First-principles data

Crystal & System & Functional & Remark & Result \\
\hline
Cl at the Σ5 (001) twist grain boundary in fcc Ir & one solute atom per 0.74 nm² & DFT-r2SCAN & only its sign was checked against measurements & Rice-Wang change in the work of separation per solute atom (negative if embrittling) (solute left where the cleavage finds it) -4.18 eV; change in the work of separation per area (solute left where the cleavage finds it) -0.91 J/m² \\
Au segregated at the Σ9 (114)[1-10] symmetric tilt grain boundary in bcc Mo & solute coverage of one atom per 0.84 nm² & RPBE & only its sign in r2SCAN was checked against measurements & Rice-Wang change in the work of separation per solute atom (negative if embrittling) (solute at its most stable site on either fracture surface) -1.30 eV \\